[DFT-r2SCAN] MnCrS2Br2, sheet: density of states within about 0.2 eV of the Fermi level = 0.292 states/eV per atom, spin polarisation near the Fermi level = 100 %, largest spin moment on one atom = 3.721 μB
[DFT-PBE] β-NiMn: density of states within about 0.2 eV of the Fermi level = 0.758 states/eV per atom, mean Fermi velocity = 3.526 10⁵ m/s, spin polarisation near the Fermi level = -60.84 %, largest spin moment on one atom = 3.431 μB
[r²SCAN+rVV10] FeSc6Sb2 (space group P-62m): density of states within about 0.2 eV of the Fermi level = 0.906 states/eV per atom
[WC] hexagonal TaB2: density of states within about 0.2 eV of the Fermi level = 0.330 states/eV per atom, mean Fermi velocity = 8.841 10⁵ m/s
[DFT-PBEsol] Ti2CO (space group R-3m), -1% biaxial strain in the (11-20) plane: density of states within about 0.2 eV of the Fermi level = 0.404 states/eV per atom, energy relative to the unstrained cell = 3.247 meV/atom, mean in-plane stress, positive in tension = -5.122 GPa
[revPBE] Pt3CoGeSi3 (space group Pm), -1.5% uniaxial strain along [100]: density of states within about 0.2 eV of the Fermi level = 0.306 states/eV per atom
[vdW-DF2] ZrHf2Se3Te3 (space group Cm), -1% uniaxial strain along [010]: density of states within about 0.2 eV of the Fermi level = 0.188 states/eV per atom
[AM05] simple cubic Ge (space group Pm-3m): density of states within about 0.2 eV of the Fermi level = 0.460 states/eV per atom, mean Fermi velocity = 14.44 10⁵ m/s
[DFT (LDA)] Pd2SeTe (space group P-6m2), +2% biaxial strain in the (0001) plane: density of states within about 0.2 eV of the Fermi level = 0.590 states/eV per atom
[DFT (LDA)] Sn3SSe5 (space group P3m1), on the lattice of Pt3SSe5: density of states within about 0.2 eV of the Fermi level = 0.274 states/eV per atom
[rVV10] ReSSe (space group P-6m2): density of states within about 0.2 eV of the Fermi level = 1.059 states/eV per atom, elastic constant C11 = 42.31 GPa, elastic constant C12 = 43.34 GPa, elastic constant C13 = 29.44 GPa, elastic constant C33 = 60.18 GPa, elastic constant C44 = 15.84 GPa
[DFT-PBE] SnPdNiAu (space group P3m1): density of states within about 0.2 eV of the Fermi level = 0.486 states/eV per atom